BN (space group F-43m), C on N's site next to C on N's site, charge -1, spin 1/2, about C2v symmetry by r2SCAN on HSE06 geometries → total spin-up minus spin-down population of the B atoms 0.26 electrons, total spin-up minus spin-down population of the C atoms 0.48 electrons, total spin-up minus spin-down population of the N atoms 0.26 electrons